Calculated properties

Q: What does LAK on r2SCAN geometries give for an O atom (bonded to 1 In, 1 Ga and 1 Zn at 1.85 to 2.07 Å) in InGaZnO4 quenched into the amorphous state at 3 K ps⁻¹ (melt-quench model no. 3, without defects) (remark: such values missed their lab check; a learned potential made the glass)?
A: The nuclear quadrupole coupling constant C_Q of ¹⁷O is 4.84 MHz.

Task: estimate the DFT (r2SCAN) result for an O atom (bonded to 1 In, 1 Ga and 2 Zn; 3.16 Å from the defect) at an O vacancy holding one H (charge -1; as H on metal; the missing O was bonded to 2 In, 1 Ga and 1 Zn; nearest metals Ga at 1.9 Å, Zn at 1.9 Å, In at 2.1 Å, In at 2.3 Å and In at 3.7 Å) in amorphous In-Ga-Zn oxide (In:Ga:Zn = 3:1:2) (remark: such values missed their lab check; a learned potential made the glass; metals trap two of the electrons, and in HSE06 such forms are almost never as stable as charge +1; the sign means little, as η is near 1).
Answer: nuclear quadrupole coupling constant C_Q of ¹⁷O 3.10 MHz and EFG asymmetry parameter η 0.92

Task: estimate the DFT (r2SCAN) result for an O atom (bonded to 1 In and 2 Ga; 2.64 Å from the defect) at interstitial H (charge +1; as a hydroxyl; nearest metals Ga at 2.4 Å, Ga at 2.4 Å, Zn at 2.4 Å, Ga at 2.7 Å and Zn at 2.9 Å) in non-crystalline In–Ga–Zn oxide with [In]:[Ga]:[Zn] = 1:2:1 (remark: such values missed their lab check; a learned potential made the glass).
Answer: nuclear quadrupole coupling constant C_Q of ¹⁷O 7.03 MHz and EFG asymmetry parameter η 0.10

Task: estimate the LAK on r2SCAN geometries result for an O atom (bonded to 4 Zn; 3.83 Å from the defect) at an O vacancy (charge 0; the missing O was bonded to 1 In and 3 Zn; nearest metals In at 1.7 Å, Zn at 1.8 Å, Zn at 1.9 Å, Zn at 2.3 Å and Zn at 3.4 Å) in non-crystalline In-Zn oxide of metal composition In:Zn = 1:3 (remark: such values missed their lab check; a learned potential made the glass).
Answer: nuclear quadrupole coupling constant C_Q of ¹⁷O 3.36 MHz

Task: estimate the LAK on r2SCAN geometries result for an O atom (bonded to 3 In at 2.09 to 2.14 Å) in non-crystalline In–Ga–Zn oxide with [In]:[Ga]:[Zn] = 2:1:1 (melt-quench model no. 6, without defects) (remark: such values missed their lab check; a learned potential made the glass).
Answer: nuclear quadrupole coupling constant C_Q of ¹⁷O 3.52 MHz

Task: estimate the r2SCAN with semicore states result for an O atom (bonded to 3 In at 2.04 to 2.11 Å) in non-crystalline In–Ga–Zn oxide with [In]:[Ga]:[Zn] = 2:1:2 (melt-quench model no. 4, without defects) (remark: such values missed their lab check; a learned potential made the glass).
Answer: nuclear quadrupole coupling constant C_Q of ¹⁷O 3.60 MHz

Task: estimate the HSE06 on r2SCAN geometries result for an O atom (bonded to 2 In and 2 Zn; 3.29 Å from the defect) at interstitial H (charge +1; as a hydroxyl; nearest metals Zn at 2.3 Å, In at 2.6 Å, In at 2.8 Å, Ga at 2.8 Å and Zn at 3.3 Å) in non-crystalline In–Ga–Zn oxide with [In]:[Ga]:[Zn] = 1:1:2 (remark: such values missed their lab check; a learned potential made the glass).
Answer: nuclear quadrupole coupling constant C_Q of ¹⁷O 2.66 MHz

Q: What does HSE06 on r2SCAN geometries give for an O atom (bonded to 1 Ga and 3 Zn at 1.82 to 2.05 Å) in amorphous Ga-Zn oxide (Ga:Zn = 1:1) (defect-free, quenched sample 1) (remark: such values missed their lab check; a learned potential made the glass)?
A: The nuclear quadrupole coupling constant C_Q of ¹⁷O is -2.74 MHz.

Q: What does HSE06 on r2SCAN geometries give for an O atom (bonded to 1 Ga and 3 Zn; 3.42 Å from the defect) at an O vacancy holding one H (charge +1; as H on metal; the missing O was bonded to 2 Ga and 1 Zn; nearest metals Ga at 1.7 Å, Zn at 1.8 Å, Ga at 3.0 Å, Zn at 3.5 Å and Zn at 3.5 Å) in non-crystalline Ga-Zn oxide of metal composition Ga:Zn = 1:5 (remark: such values missed their lab check; a learned potential made the glass; includes a lasting rearrangement of the glass)?
A: The nuclear quadrupole coupling constant C_Q of ¹⁷O is 2.88 MHz.

Q: What does HSE06 on r2SCAN geometries give for an O atom (bonded to 3 Ga; 3.01 Å from the defect) at an O vacancy holding one H (charge +1; as H on metal; the missing O was bonded to 3 Ga; nearest metals Ga at 1.7 Å, Ga at 1.9 Å, Ga at 2.5 Å, Ga at 3.1 Å and Ga at 3.5 Å) in amorphous Ga2O3 (remark: such values missed their lab check; a learned potential made the glass)?
A: The nuclear quadrupole coupling constant C_Q of ¹⁷O is 5.69 MHz.

Task: estimate the LAK on r2SCAN geometries result for an O atom (bonded to 1 In, 1 Ga and 1 Zn; 2.85 Å from the defect) at interstitial H (charge -1; as H on metal; nearest metals Ga at 1.7 Å, Zn at 1.7 Å, In at 3.0 Å, Ga at 3.0 Å and In at 3.2 Å) in non-crystalline In–Ga–Zn oxide with [In]:[Ga]:[Zn] = 2:2:1 (remark: such values missed their lab check; a learned potential made the glass; usually not the lowest form at this charge; includes a lasting rearrangement of the glass; the sign means little, as η is near 1).
Answer: nuclear quadrupole coupling constant C_Q of ¹⁷O -4.67 MHz

Q: What does DFT (r2SCAN) give for an O atom (bonded to 1 In, 1 Ga and 2 Zn at 1.88 to 2.18 Å) in non-crystalline In–Ga–Zn oxide with [In]:[Ga]:[Zn] = 1:3:2 (melt-quench model no. 5, without defects) (remark: such values missed their lab check; a learned potential made the glass)?
A: The nuclear quadrupole coupling constant C_Q of ¹⁷O is 2.44 MHz and the EFG asymmetry parameter η is 0.80.

Q: What does HSE06 on r2SCAN geometries give for an O atom (bonded to 2 In and 2 Zn; 3.74 Å from the defect) at an O vacancy holding one H (charge -1; as H on metal; the missing O was bonded to 1 Ga and 2 Zn; nearest metals In at 1.6 Å, In at 1.8 Å, Zn at 1.9 Å, Zn at 3.5 Å and In at 3.6 Å) in non-crystalline In–Ga–Zn oxide with [In]:[Ga]:[Zn] = 5:1:3 (remark: such values missed their lab check; a learned potential made the glass; it may ionize in a larger cell; metals trap two of the electrons, and in HSE06 such forms are almost never as stable as charge +1)?
A: The nuclear quadrupole coupling constant C_Q of ¹⁷O is -1.71 MHz.

Q: What does HSE06 on r2SCAN geometries give for an O atom (bonded to 3 Ga at 1.82 to 1.99 Å) in amorphous In-Ga-Zn oxide (In:Ga:Zn = 1:4:1) (defect-free, quenched sample 1) (remark: such values missed their lab check; a learned potential made the glass)?
A: The nuclear quadrupole coupling constant C_Q of ¹⁷O is 4.32 MHz.

Q: What does HSE06 on r2SCAN geometries give for an O atom (bonded to 3 Ga; 2.51 Å from the defect) at an O vacancy holding two H (charge 0; as two H on metals; the missing O was bonded to 1 In and 3 Ga; nearest metals Ga at 2.1 Å, Ga at 2.1 Å, In at 2.3 Å, Ga at 2.8 Å and In at 3.5 Å) in non-crystalline In-Ga oxide of metal composition In:Ga = 1:5 (remark: such values missed their lab check; a learned potential made the glass)?
A: The nuclear quadrupole coupling constant C_Q of ¹⁷O is 5.10 MHz.